Computed values

Bi2Mg2O7 in C2/m, at the lattice parameters of Mg2V2O7 | PBEsol (remark: without LO-TO splitting) | highest optical phonon frequency at Γ 994 cm-1
HfNV2 in P4/nmm, at the lattice parameters of TiV2N | HSE06 (remark: without LO-TO splitting) | highest optical phonon frequency at Γ 669 cm-1